Simulation summary

compound; system; method; remark; soft-mode share of the ionic permittivity along b; soft-mode share of the ionic permittivity along c
anatase-phase TiO2 doped with 3 Ti-site and 1 interstitial Ga per 12-formula-unit cell; lowest arrangement found, stress-free, space group P1, the ideal anatase cell's axes a ≤ b; r2SCAN+rVV10; this method missed its lab check; 0.26; 0.16